Simulation summary

Within r2SCAN+rVV10, SiMe3(OH) adsorbed on bare Si(100), with buckled dimers (p(2×2)) (coverage 0.85 per nm², reacted: split into SiC3H9 (on Si) and OH (on Si), 1 Si-O bond opened) (remark: this method missed its lab check; other products may be lower) is found to have a reactive adsorption energy from the gas (negative if exothermic) of -2.27 eV.
PF5 on α-cristobalite SiO2(101) with 4.9 single silanols per nm² (coverage 0.61 per nm², reacted: split into POHF4 (with OH from the surface, unbound) and F (on Si), 1 P-F bond opened) was studied in r2SCAN+rVV10 (remark: this method missed its lab check; other products may be lower), where its reactive adsorption energy from the gas (negative if exothermic) equals -1.12 eV.